crystal  system  theory  remark  result
Si(111), with one F on each top Si atom  etch step (*Si)3Si• + C2F6(g) → (*Si)3SiF + CF3(CF2)(g) (the dangling bond taking F from C2F6), 1.15 nm² cell  transition-state theory on rev-vdW-DF2//r2SCAN+rVV10  r2SCAN+rVV10 missed its lab check on barriers; semilocal DFT tends to lower or remove radicals' barriers  log10 of the rate of passing over the activation barrier in s⁻¹ per available site, gas reactant at 1 Torr, 25 °C -8.0; log10 of the rate of passing over the activation barrier in s⁻¹ per available site, gas reactant at 1 Torr, 250 °C -3.5; log10 of the rate of passing over the activation barrier in s⁻¹ per available site, gas reactant at 1 Torr, 600 °C -0.8; log10 of the rate constant (s⁻¹) from the adsorbed state at 25 °C 0.3; log10 of the rate constant (s⁻¹) from the adsorbed state at 250 °C 5.8
low-cristobalite SiO2(101) with 4.9 single silanol groups per square nanometre  reaction O-WF5* + AlHMe2 → O-WHF4* + AlMe2F (ligand swap with a co-reactant; following O-H* + WF6 → O-WF5* + HF; the grafted W is bonded to one O of the surface), 1.63 nm² cell  transition-state theory on HSE06-D3(BJ)//r2SCAN+rVV10  not checked against measurements; the products lie above the transition state  log10 of the gas-surface reaction rate in s⁻¹ per free site at a reactant gas pressure of 1 Torr and 400 °C 4.1; log10 of the rate constant in s⁻¹ from the adsorbed state at 100 °C 3.1; log10 of the rate constant in s⁻¹ from the adsorbed state at 200 °C 5.0; log10 of the rate constant in s⁻¹ from the adsorbed state at 300 °C 6.2; log10 of the rate constant in s⁻¹ from the adsorbed state at 400 °C 7.1